First-principles data

* Al(Me-amd)(CH3)2 adsorbed on Ru(10-15), Me-amd: N,N'-dimethylacetamidinate: rev-vdW-DF2 (remark: some starts fell apart, so it may be short-lived) d(C–C) in the adsorbate 1.51 angstrom
* CH$_2$OH(ads) → HCHO(ads) + H(ads) on Si-terminated NbSi$_2$(10$\bar{1}$2): harmonic transition-state theory on rev-vdW-DF2 (remark: this method missed its lab check on barriers; the surface itself rearranges) log10 of the backward rate constant in site⁻¹ s⁻¹ at 300 °C and unit coverages 1.0
* gas-phase reaction SiMe(NMe2)3 + NH3 → Si(NH2)(NMe2)3 + CH4: CCSD(T)//PBE0-D3(BJ) enthalpy change of the reaction at 298 K -67.7 kJ/mol
* NiAl (Pm-3m), free-standing 0.65 nm diameter [111] nanowire, 14 atoms per repeat, as Al7Ni7, 300 K, current along the wire: PBEsol on rescaled r2SCAN geometries (remark: not checked against measurements) Sharvin conductance 4.89 G₀, conductance per unit cross-section in the ballistic limit 1.14 ×10¹⁵ S/m², specific ballistic conductance (G/A) divided by its bulk value 1.06, electrical conductivity normalized to the bulk value for the same constant relaxation time 0.877
* WSi$_2$ (I4/mmm, no. 139), B trapped at a vacancy of Si, B next to 5 Si and 5 W, including the vacancy's formation, B taken from α-rhombohedral B, removed Si referred to the pure element: DFT (r2SCAN) (remark: not checked against measurements; vacancy energies converge slowly with the cell's size in this crystal) E$_{sol}$ (no ZPE) 1.45 eV
* bare Si(100) in the p(2×2) buckled-dimer reconstruction, surface Si atom (bonded to 3 Si, and to N of the adsorbate; 0.4 Å below the adsorbate-free surface's top heavy atom; one of 2 alike) beside intact adsorbed N2O, coverage 0.85 per nm²: HSE06 ΔSCF on r2SCAN+rVV10 geometries (remark: at best metastable, as a reacted form is lower) Si 2p3/2 core-level binding energy (CLBE, from the surface's pre-adsorption vacuum level, aligned to one measured peak) 104.57 eV, Si 2p3/2 core-level shift with respect to the substrate line 0.28 eV
* low-density amorphous structure of InGaZnO$_4$ at 4.75 grams per cubic centimetre, O atom (bonded to 1 In and 2 Zn at 1.88 to 2.01 Å), defect-free, quenched sample 2: DFT (r2SCAN) (remark: such values missed their lab check; a learned potential made the glass) C_Q (e²qQ/h) of ¹⁷O 5.12 MHz, asymmetry parameter of the nuclear quadrupole interaction 0.47
* amorphous SiO$_2$ with 4.1×10¹⁴ OH/cm², reaction [C4H12NSi]* + Ru(C6H6)(chd) → [C4H12NSi]Ru(C6H6)* + chd (Ru(C6H6)(chd) = (benzene)(1,3-cyclohexadiene)ruthenium) at a full inhibitor layer of bis(dimethylamino)dimethylsilane (bound by SiMe2(NMe2)2 + H* → SiC4H12N* + C2H7N; 2.1 per nm²), less one molecule per cell,, 1.45 nm² cell: r2SCAN+rVV10 (remark: not checked against measurements; a spectator ligand has slipped on or left its metal; an unconfirmed saddle; one patch of a glass that a learned potential made; the reference layer relaxed to a lower form; the slab has a lower form) transition-state energy relative to the separated reactants 1.85 eV, surface reaction barrier starting from the adsorbed state 2.64 eV
* clean (010) surface of β-Ga$_2$O$_3$, C atom (in C2H6N; bonded to 3 H and N; one of 2 alike) of the adsorbed product of the step SiMe3(NMe2) → SiMe3* + NMe2*, coverage 0.73 per nm²: r2SCAN+rVV10 (remark: the surface is metastable, as it has a lower form; the product may have lower forms) C-H bond length (min) 1.09 angstrom, maximum C–H bond length 1.10 angstrom, C–N bond length 1.49 angstrom, height relative to the topmost heavy atom of the surface before adsorption 2.1 angstrom
* amorphous 1:2:1 indium-gallium-zinc oxide, O atom (bonded to 3 Ga; 3.50 Å from the defect) at an O vacancy (charge +2; the missing O was bonded to 2 Ga and 1 Zn; nearest metals Zn at 2.2 Å, Ga at 2.3 Å, Ga at 2.6 Å, Zn at 3.3 Å and Zn at 3.5 Å): LAK on r2SCAN geometries (remark: such values missed their lab check; a learned potential made the glass) C_Q (e²qQ/h) of ¹⁷O 5.72 MHz
* S substituting for Ti at the coherent interface of C54 TiSi2(001) with O-terminated α-quartz SiO2(0001), one solute atom per 0.59 nm², matched at 1:1 surface cells, rotated by 0.1°, SiO2 strained by -2.9% and -3.4%, with a the shortest axis and c the longest: RPBE (remark: not checked against measurements; an idealized interface, with no sites tried inside the SiO2; a lower, rearranged form isn't counted; the solute relaxes over 1 Å off that site) ΔE$_{seg}$ for the lowest-energy segregation site, bulk TiSi$_2$ substitutional reference (negative = attractive) -2.46 eV
* amorphous In-Ga oxide (In:Ga = 1:5), O atom (bonded to 1 In and 2 Ga; 3.47 Å from the defect) at an O vacancy holding one H (charge +1; as H on metal; the missing O was bonded to 3 Ga; nearest metals Ga at 2.0 Å, Ga at 2.2 Å, Ga at 2.7 Å, Ga at 3.0 Å and Ga at 3.3 Å): DFT (r2SCAN) (remark: such values missed their lab check; a learned potential made the glass; includes a lasting rearrangement of the glass) C_Q (e²qQ/h) of ¹⁷O 5.84 MHz, asymmetry parameter of the nuclear quadrupole interaction 0.70